Within r2SCAN, La2Rh3ZnGa4 in P-4m2 is found to have an ε2 at 3 eV excluding the intraband (Drude) term of 9.0 and an ε2 at 5 eV excluding the intraband (Drude) term of 6.3.
Within r2SCAN, PtZnBi in F-43m is found to have an ε2 at 3 eV excluding the intraband (Drude) term of 19 and an ε2 at 5 eV excluding the intraband (Drude) term of 6.1.
Nb2NiTe5 in Cmcm was studied in r²SCAN+rVV10, where its ε2 at 0.5 eV excluding the intraband (Drude) term equals 15, its ε2 at 0.75 eV excluding the intraband (Drude) term equals 9.3, its ε2 at 1 eV excluding the intraband (Drude) term equals 19, its ε2 at 1.25 eV excluding the intraband (Drude) term equals 20, its ε2 at 1.5 eV excluding the intraband (Drude) term equals 18 and its ε2 at 2 eV excluding the intraband (Drude) term equals 15.
ErAgSi in P-62m was studied in r2SCAN, where its ε2 at 3 eV excluding the intraband (Drude) term equals 20 and its ε2 at 5 eV excluding the intraband (Drude) term equals 8.0.
Within r²SCAN+rVV10, AlSnSe2 in I4/mcm is found to have an ε2 at 3 eV excluding the intraband (Drude) term of 5.4 and an ε2 at 5 eV excluding the intraband (Drude) term of 7.9.
SrHgPb in P63mc was studied in r2SCAN, where its ε2 at 3 eV excluding the intraband (Drude) term equals 11 and its ε2 at 5 eV excluding the intraband (Drude) term equals 4.6.
Within r2SCAN, MnNiIr2 in P4/mmm is found to have an ε2 at 3 eV excluding the intraband (Drude) term of 24 and an ε2 at 5 eV excluding the intraband (Drude) term of 6.0.
Within r2SCAN, Y2Al3 in Immm is found to have an ε2 at 0.5 eV excluding the intraband (Drude) term of 38, an ε2 at 0.75 eV excluding the intraband (Drude) term of 21, an ε2 at 1 eV excluding the intraband (Drude) term of 23, an ε2 at 1.25 eV excluding the intraband (Drude) term of 23, an ε2 at 1.5 eV excluding the intraband (Drude) term of 20 and an ε2 at 2 eV excluding the intraband (Drude) term of 20.
Within r2SCAN, LaMg4Ag2 in P42/mnm is found to have an ε2 at 3 eV excluding the intraband (Drude) term of 7.6 and an ε2 at 5 eV excluding the intraband (Drude) term of 3.2.
Hf3Se2 in I4/mmm was studied in r²SCAN+rVV10, where its ε2 at 3 eV excluding the intraband (Drude) term equals 8.8 and its ε2 at 5 eV excluding the intraband (Drude) term equals 10.
Pt3CuAg2 in P-3m1 was studied in r2SCAN, where its ε2 at 3 eV excluding the intraband (Drude) term equals 10 and its ε2 at 5 eV excluding the intraband (Drude) term equals 5.1.
Sr4Zn6F19 in I23 was studied in r2SCAN, where its ε2 at 0.5 eV excluding the intraband (Drude) term equals 0.18, its ε2 at 0.75 eV excluding the intraband (Drude) term equals 0.91, its ε2 at 1 eV excluding the intraband (Drude) term equals 0.46, its ε2 at 1.25 eV excluding the intraband (Drude) term equals 0.18, its ε2 at 1.5 eV excluding the intraband (Drude) term equals 0.16 and its ε2 at 2 eV excluding the intraband (Drude) term equals 0.07.
Within r2SCAN, Mg8Pd2Al in C2/m is found to have an ε2 at 3 eV excluding the intraband (Drude) term of 3.7 and an ε2 at 5 eV excluding the intraband (Drude) term of 2.0.
Within r2SCAN, LaY3Ga4 in P4/mmm is found to have an ε2 at 3 eV excluding the intraband (Drude) term of 12 and an ε2 at 5 eV excluding the intraband (Drude) term of 5.1.
WRu3 in P-6m2 was studied in r2SCAN, where its ε2 at 0.5 eV excluding the intraband (Drude) term equals 100, its ε2 at 0.75 eV excluding the intraband (Drude) term equals 61, its ε2 at 1 eV excluding the intraband (Drude) term equals 45, its ε2 at 1.25 eV excluding the intraband (Drude) term equals 41, its ε2 at 1.5 eV excluding the intraband (Drude) term equals 46 and its ε2 at 2 eV excluding the intraband (Drude) term equals 42.
Within r2SCAN, ZrTi2Fe3 in P4/mmm is found to have an ε2 at 0.5 eV excluding the intraband (Drude) term of 46, an ε2 at 0.75 eV excluding the intraband (Drude) term of 28, an ε2 at 1 eV excluding the intraband (Drude) term of 24, an ε2 at 1.25 eV excluding the intraband (Drude) term of 22, an ε2 at 1.5 eV excluding the intraband (Drude) term of 20 and an ε2 at 2 eV excluding the intraband (Drude) term of 19.
Within r2SCAN, Ta6MnAl in Pm-3 is found to have an ε2 at 3 eV excluding the intraband (Drude) term of 15 and an ε2 at 5 eV excluding the intraband (Drude) term of 11.
Within r2SCAN, Ta2Pd9Ga in P4/mmm is found to have an ε2 at 0.5 eV excluding the intraband (Drude) term of 22, an ε2 at 0.75 eV excluding the intraband (Drude) term of 19, an ε2 at 1 eV excluding the intraband (Drude) term of 29, an ε2 at 1.25 eV excluding the intraband (Drude) term of 30, an ε2 at 1.5 eV excluding the intraband (Drude) term of 35 and an ε2 at 2 eV excluding the intraband (Drude) term of 39.
Within r2SCAN, Ni8GeP2 in Immm is found to have an ε2 at 0.5 eV excluding the intraband (Drude) term of 74, an ε2 at 0.75 eV excluding the intraband (Drude) term of 62, an ε2 at 1 eV excluding the intraband (Drude) term of 43, an ε2 at 1.25 eV excluding the intraband (Drude) term of 37, an ε2 at 1.5 eV excluding the intraband (Drude) term of 30 and an ε2 at 2 eV excluding the intraband (Drude) term of 17.
Within r2SCAN, HfPS in Immm is found to have an ε2 at 3 eV excluding the intraband (Drude) term of 14 and an ε2 at 5 eV excluding the intraband (Drude) term of 13.
Within r2SCAN, La2Pt3ZnGe4 in P-4m2 is found to have an ε2 at 0.5 eV excluding the intraband (Drude) term of 51, an ε2 at 0.75 eV excluding the intraband (Drude) term of 29, an ε2 at 1 eV excluding the intraband (Drude) term of 22, an ε2 at 1.25 eV excluding the intraband (Drude) term of 18, an ε2 at 1.5 eV excluding the intraband (Drude) term of 17 and an ε2 at 2 eV excluding the intraband (Drude) term of 12.
Cu5AgZn2 in Amm2 was studied in r2SCAN, where its ε2 at 3 eV excluding the intraband (Drude) term equals 5.7 and its ε2 at 5 eV excluding the intraband (Drude) term equals 5.3.
Ni8SiB2 in C2/m was studied in r2SCAN, where its ε2 at 3 eV excluding the intraband (Drude) term equals 9.4 and its ε2 at 5 eV excluding the intraband (Drude) term equals 8.7.
Within r2SCAN, Ag5Te4 in I4/m is found to have an ε2 at 0.5 eV excluding the intraband (Drude) term of 64, an ε2 at 0.75 eV excluding the intraband (Drude) term of 38, an ε2 at 1 eV excluding the intraband (Drude) term of 20, an ε2 at 1.25 eV excluding the intraband (Drude) term of 9.1, an ε2 at 1.5 eV excluding the intraband (Drude) term of 6.1 and an ε2 at 2 eV excluding the intraband (Drude) term of 8.5.
Within r2SCAN, Mg2Pd2Si in C2/c is found to have an ε2 at 3 eV excluding the intraband (Drude) term of 10 and an ε2 at 5 eV excluding the intraband (Drude) term of 5.5.
Within r2SCAN, Rh5CuAl6 in Immm is found to have an ε2 at 3 eV excluding the intraband (Drude) term of 7.7 and an ε2 at 5 eV excluding the intraband (Drude) term of 5.6.
V2NiRh5 in I4/mmm was studied in r2SCAN, where its ε2 at 0.5 eV excluding the intraband (Drude) term equals 66, its ε2 at 0.75 eV excluding the intraband (Drude) term equals 69, its ε2 at 1 eV excluding the intraband (Drude) term equals 84, its ε2 at 1.25 eV excluding the intraband (Drude) term equals 78, its ε2 at 1.5 eV excluding the intraband (Drude) term equals 69 and its ε2 at 2 eV excluding the intraband (Drude) term equals 60.
LaRh12B6 in R-3m was studied in r2SCAN, where its ε2 at 0.5 eV excluding the intraband (Drude) term equals 98, its ε2 at 0.75 eV excluding the intraband (Drude) term equals 50, its ε2 at 1 eV excluding the intraband (Drude) term equals 41, its ε2 at 1.25 eV excluding the intraband (Drude) term equals 33, its ε2 at 1.5 eV excluding the intraband (Drude) term equals 30 and its ε2 at 2 eV excluding the intraband (Drude) term equals 25.
BaMg4Al in Pmma was studied in r2SCAN, where its ε2 at 0.5 eV excluding the intraband (Drude) term equals 38, its ε2 at 0.75 eV excluding the intraband (Drude) term equals 34, its ε2 at 1 eV excluding the intraband (Drude) term equals 40, its ε2 at 1.25 eV excluding the intraband (Drude) term equals 45, its ε2 at 1.5 eV excluding the intraband (Drude) term equals 42 and its ε2 at 2 eV excluding the intraband (Drude) term equals 28.
Nb14PtSn in Cmmm was studied in r2SCAN, where its ε2 at 3 eV excluding the intraband (Drude) term equals 18 and its ε2 at 5 eV excluding the intraband (Drude) term equals 15.
BaAu2GaAl in I-4m2 was studied in r2SCAN, where its ε2 at 0.5 eV excluding the intraband (Drude) term equals 21, its ε2 at 0.75 eV excluding the intraband (Drude) term equals 16, its ε2 at 1 eV excluding the intraband (Drude) term equals 16, its ε2 at 1.25 eV excluding the intraband (Drude) term equals 22, its ε2 at 1.5 eV excluding the intraband (Drude) term equals 24 and its ε2 at 2 eV excluding the intraband (Drude) term equals 24.
Ca2Au15In2 in R-3m was studied in r2SCAN, where its ε2 at 0.5 eV excluding the intraband (Drude) term equals 123, its ε2 at 0.75 eV excluding the intraband (Drude) term equals 57, its ε2 at 1 eV excluding the intraband (Drude) term equals 36, its ε2 at 1.25 eV excluding the intraband (Drude) term equals 23, its ε2 at 1.5 eV excluding the intraband (Drude) term equals 18 and its ε2 at 2 eV excluding the intraband (Drude) term equals 11.